Compound, Symmetry, Case, Functional, Result, measured
HfTiFe2H2, Amm2, -, MACE-MPA-0 (machine-learned potential), lowest Γ-point phonon frequency excluding acoustic modes (imaginary reported as negative) 97.58 cm^-1, -
ZrCo3B2, P6/mmm, "+2% uniaxial strain along [11-20], other dimensions held", r²SCAN, lowest Γ-point phonon frequency excluding acoustic modes (imaginary reported as negative) 146.5 cm^-1, -
orthorhombic Mg2Sb3AsO12, "Cmm2, No. 35", -, MACE-MPA-0 (machine-learned potential), lowest Γ-point phonon frequency excluding acoustic modes (imaginary reported as negative) 107.2 cm^-1, -
tetragonal KSn2PCl6, "P4/mmm, No. 123", -, PET-OMAD-S (machine-learned potential), lowest Γ-point phonon frequency excluding acoustic modes (imaginary reported as negative) -49.02 cm^-1, -
trigonal In2NAs, "P3m1, No. 156", -, LDA, lowest Γ-point phonon frequency excluding acoustic modes (imaginary reported as negative) 48.34 cm^-1, -
Mg2GeO4, P-3m1, +0.5% biaxial strain in the (0001) plane, GGA-PBE, lowest Γ-point phonon frequency excluding acoustic modes (imaginary reported as negative) 124.0 cm^-1; ε∞ (isotropic average) 3.143; zero-frequency electronic refractive index (directional average) 1.773; refractive index difference ne − no 0.070, "unstrained Mg2GeO4 (spinel, Fd-3m): refractive index = 1.768 (at 589 nm)"
HfAl, P-6m2, on the lattice of TiAl, r²SCAN, lowest Γ-point phonon frequency excluding acoustic modes (imaginary reported as negative) 188.2 cm^-1, -
cubic NiAs2, "Fm-3m, No. 225", +1.5% uniaxial deformation along [110], MACE-MPA-0 (machine-learned potential), lowest Γ-point phonon frequency excluding acoustic modes (imaginary reported as negative) 127.3 cm^-1, -